Computed values

Calculations on Ru (space group P6₃/mmc, no. 194) (under a constant hydrostatic pressure of 8 GPa, in tension along [2-1-10], other stresses relaxed, stress and strain counted from the hydrostatic state) with r²SCAN yield a deformation enthalpy at 1% elongation of 2.1 meV per atom, a deformation enthalpy at 2.5% elongation of 13.0 meV per atom, a deformation enthalpy at 5% elongation of 48.2 meV per atom, a deformation enthalpy at 7.5% elongation of 99.5 meV per atom, a deformation enthalpy at 10% elongation of 160.7 meV per atom and a deformation enthalpy at 12.5% elongation of 225.8 meV per atom.